Simulation summary

C4H4CdN10 (Pbcn), at 300 K | r2SCAN+rVV10 | frequency ω at which the normalized cumulative κ_L of 100 nm grains reaches 50%: 52 cm-1
Al2As2KNaO9 (Pnma), temp. 300 K | r²SCAN | frequency ω at which the normalized cumulative κ_L of 100 nm grains reaches 50%: 254 cm-1
SrMo3O6(PO4)2 (P21/m), at 600 K | r2SCAN+U | frequency ω at which the normalized cumulative κ_L of 100 nm grains reaches 50%: 65 cm-1 | frequency ω at which the normalized cumulative κ_L of 100 nm grains reaches 90%: 534 cm-1
erbium aluminum garnet (Al5Er3O12), temp. 300 K | r²SCAN | frequency ω at which the normalized cumulative κ_L of 100 nm grains reaches 50%: 67 cm-1 | frequency ω at which the normalized cumulative κ_L of 100 nm grains reaches 90%: 353 cm-1
o-O5P2, temp. 300 K | r²SCAN | frequency ω at which the normalized cumulative κ_L of 100 nm grains reaches 50%: 157 cm-1 | frequency ω at which the normalized cumulative κ_L of 100 nm grains reaches 90%: 436 cm-1
double perovskite AlNbO6Sr2, temp. 600 K | r²SCAN | frequency ω at which the normalized cumulative κ_L of 100 nm grains reaches 50%: 172 cm-1 | frequency ω at which the normalized cumulative κ_L of 100 nm grains reaches 90%: 405 cm-1
O24P6Sn3W (R3), temp. 300 K | r²SCAN | frequency ω at which the normalized cumulative κ_L of 100 nm grains reaches 90%: 231 cm-1
PbFe2(AsO4)2(OH)2 (C2/m), at 300 K | r2SCAN+U | frequency ω at which the normalized cumulative κ_L of 100 nm grains reaches 90%: 347 cm-1